Calculated properties

HSE06, on the structure from optB86b-vdW predicts that AlSiS3 in R-3, no. 148 has an electronic permittivity in HSE06 of 5.77.